1. Al$_5$P$_4$Sb(100) (I$\bar{4}$, tetragonal), 13.3 Å film: r²SCAN computed min. direct gap 1.308 eV
2. intermetallic Rh$_5$Sn (Cmmm, orthorhombic), neutral point defect Vac$_\text{Sn}$, 36-atom cell: r²SCAN average outward breathing displacement of the defect's nearest neighbours -0.072 angstrom, largest atomic shift in the host crystal 0.126 angstrom
3. intermetallic Mn$_4$Co$_3$Ni(110) (P4/mmm, tetragonal), 10.0 Å film: GGA-PBEsol density of states within about 0.2 eV of the Fermi energy 1.066 states/eV per atom, spin polarization near E$_F$ 39.73 %, largest single-site spin moment (m$_{max}$) 3.471 μ_B
4. rubidium chromium selenide RbCrSe$_2$ (P$\bar{3}$m1, trigonal): optB86b-vdW+U+SOC net spin moment 0.75 μB/atom
5. Cs2GeSeTe (P21/m), (010) surface, 6.6 Å film: HSE computed min. direct gap 2.300 eV
6. intermetallic MoCo$_3$Al$_2$(110) (P4/mmm, tetragonal), 9.7 Å film: r2SCAN-L (remark: doubtful: it includes the strain energy of another functional's geometry) surface energy per unit area 2.50 J m⁻²
7. intermetallic Ta$_6$NbCo$_6$ (R$\bar{3}$m, rhombohedral): SCAN+rVV10 density of states within about 0.4 eV of the Fermi energy 0.942 states/eV per atom
8. double perovskite Ba$_2$LuO$_6$Sb, neutral point defect He$_\text{i}$, 40-atom cell, from the pure elements: SCAN+rVV10 (remark: doubtful: it includes the strain energy of another functional's geometry) formation energy E$_f$ 1.56 eV
9. Cr3B4 (Immm): GGA-PBEsol density of states within about 0.4 eV of the Fermi energy 0.666 states/eV per atom
10. BeCd$_2$SeTe$_2$(010) (Imm2, orthorhombic), 8.5 Å film: TASK computed min. direct gap 2.437 eV
11. CdMgP$_4$Si$_2$ (I$\bar{4}$, tetragonal), point defect Ga$_\text{Cd}$, 1 in 4: GGA-PBEsol energy of substitution 0.46 eV
12. hafnium titanium copper germanide HfTiCu$_2$Ge$_4$ (P4mm, tetragonal): GGA-PBEsol density of states within about 0.4 eV of the Fermi energy 0.406 states/eV per atom